Compound & System & Functional & Remark & ΔE$_{r}$ for non-interacting reactants going to non-interacting products [eV] \\
\hline
Ru (0001), bare & reaction [C6H17N2Si]* + Ru(cymene)(chd) → [C6H17N2Si]Ru(cymene)* + chd (Ru(cymene)(chd) = (1,3-cyclohexadiene)(p-cymene)ruthenium) at a full inhibitor layer of bis(dimethylamino)dimethylsilane (bound by SiMe2(NMe2)2 → SiC6H17N2* + ½ H2; 1.9 per nm²), 1.57 nm² cell & rev-vdW-DF2//r²SCAN+rVV10 & not checked against measurements & 2.65 \\